{"compound": "tetragonal LiNiVO4", "space_group": "P4_322, #95", "method": "r²SCAN+U", "volume [Å³/atom]": 9.8}